DFT results

According to SevenNet-l3i5 (machine-learned potential), orthorhombic barium indium oxide has a formation enthalpy of -2.1 eV/atom.
According to PBEsol, BiSnMn (Fmmm, No. 69) (remark: doubtful: it includes the strain energy of another functional's geometry) has a formation enthalpy of 0.1 eV/atom.
According to PBE, Sn3Si5 (P3m1) has a formation enthalpy of 0.2 eV/atom.
At the PBE+D3 level, Sb2S3 (C2/m) (remark: doubtful: it includes the strain energy of another functional's geometry) shows a formation enthalpy of -0.3 eV/atom. Experimentally, Sb2S3 (orange) has a formation enthalpy of -147.3 kJ/mol.
According to PET-OMAD-S (machine-learned potential), B2NAs (R3m, No. 160) has a formation enthalpy of 0.0 eV/atom.
According to rSCAN, RhLaGe3 (I4mm, No. 107) (remark: doubtful: it includes the strain energy of another functional's geometry) has a formation enthalpy of -0.8 eV/atom.
At the r2SCAN level, TaBiPb2O6 (Amm2, No. 38) (remark: doubtful: it includes the strain energy of another functional's geometry) shows a formation enthalpy of -1.9 eV/atom.
According to PET-OMat-S (machine-learned potential), chalcopyrite-type zinc tin antimonide has a formation enthalpy of -0.1 eV/atom.
At the AM05 level, ZnGa6SiN8 (P-42m) (remark: doubtful: it includes the strain energy of another functional's geometry) shows a formation enthalpy of -0.7 eV/atom.
According to PBE+U, CrTl2KF6 (Fm-3m, No. 225) has a formation enthalpy of -2.7 eV/atom.
At the PET-MAD-S 1.6 (machine-learned potential) level, Al3Ga3NAs5 (Pm, No. 6) shows a formation enthalpy of -0.5 eV/atom.
At the LDA level, Fe2CoPt5Ni2 (P4mm) (remark: doubtful: it includes the strain energy of another functional's geometry) shows a formation enthalpy of -0.1 eV/atom.
According to r2SCAN, ZrHf3O8 (C222, No. 21) has a formation enthalpy of -3.9 eV/atom.
At the PBE level, Zr2Sr3O7 (I4/mmm, No. 139) shows a formation enthalpy of -3.2 eV/atom.
At the r2SCAN level, Hf2CaBaO6 (P4/mmm, No. 123) (remark: doubtful: it includes the strain energy of another functional's geometry) shows a formation enthalpy of -3.7 eV/atom.
According to r2SCAN, Zr3SrBa2O9 (P-3m1, No. 164) (remark: doubtful: it includes the strain energy of another functional's geometry) has a formation enthalpy of -3.6 eV/atom.